Task: estimate the r²SCAN+rVV10 result for XeTe2O2F10 (P21/c).
Answer: lattice energy (E_latt) 114.3 kJ/mol

Task: estimate the r²SCAN+D4 result for octasulfur monoxide (S8O) (Pca2_1).
Answer: lattice energy (E_latt) 111.8 kJ/mol